DFT results

compound & space group & system & theory & remark & result \\
\hline
amorphous Ga-Zn oxide (Ga:Zn = 2:1) & - & O atom (bonded to 2 Ga and 2 Zn; 2.98 Å from the defect) at an O vacancy holding one H (charge -1; as H on metal; the missing O was bonded to 2 Ga and 1 Zn; nearest metals Ga at 1.3 Å, Ga at 2.0 Å, Zn at 2.1 Å, Ga at 3.1 Å and Ga at 3.3 Å) & r2SCAN & such values missed their lab check; a learned potential made the glass; metals trap two of the electrons, and in HSE06 such forms are almost never as stable as charge +1 & quadrupole coupling C_Q of ¹⁷O -2.62 MHz; field-gradient asymmetry η 0.57 \\
gaseous ReCl4 & - & name: rhenium tetrachloride & B2GP-PLYP-D3(BJ)//ωB97X-D3(BJ) & not checked against measurements & vertical ionization energy 8.58 eV; adiabatic ionization energy 8.06 eV; vertical electron affinity 2.56 eV; adiabatic electron affinity 3.44 eV; anion vertical detachment energy 4.30 eV \\
polar orthorhombic HfO2 & No. 29 & Cd_Hf & r²SCAN with HSE06 band edges + a polaron self-interaction correction & a charge may not be stable & zero phonon line (electron capture at charge -1) 4.92 eV; relaxation energy (electron capture at charge -1) 1.06 eV; mean phonon energy (electron capture at charge -1) 51 meV; lower bound on the Huang Rhys factor (electron capture at charge -1) 20.6; classical barrier to nonradiative capture (electron capture at charge -1) 3.54 eV; emission width at 300 K (electron capture at charge -1) 0.63 eV \\
SrCu4As2 & R-3m & r2SCAN structure & r²SCAN + Boltzmann transport with a constant mean free path & this method missed its lab check & ordinary weak-field Hall coefficient at 295 K (negative if electron-like) (field along a) -12.0 ×10⁻¹⁰ m³/C; ordinary weak-field Hall coefficient at 295 K (negative if electron-like) (field along c) 7.21 ×10⁻¹⁰ m³/C; ordinary weak-field Hall coefficient at 295 K (negative if electron-like) (averaged over directions) -5.60 ×10⁻¹⁰ m³/C \\